Calculated properties

| formula | symmetry | system | functional | result |
|---|---|---|---|---|
| SiC | P63mc | Cl on C's site at the C core of the basal 90° Shockley partial, 4H polytype, Burgers vector 1/3⟨1-100⟩, line along ⟨11-20⟩, glide plane (0001), core structure: glide set, with the single-period reconstruction, one defect per 12.3 Å of line | DFT-r2SCAN | nearest-neighbour distance of Cl in the bulk, charge state +3 2.28 Å; Löwdin charge of Cl in the bulk, charge state +3 0.12 e |
| Si | Fd-3m | perfect 60° dislocation with an interstitial Cl at its core,, Burgers vector 1/2⟨110⟩, line along ⟨110⟩, glide plane (111), core structure: glide set, with a 5/7 ring and its core atoms paired along the line, one defect per 15.4 Å of line | DFT-r2SCAN | Cl nearest-neighbour distance at the dislocation core (q = +1) 2.23 Å; q_Löwdin(Cl) at the dislocation core, defect charge q = +1 -0.06 e; core-centre distance of the minimum-energy site, charge +1 2.6 Å; Voronoi excess volume, before segregation, of its most favourable core site at charge +1 7.3 % |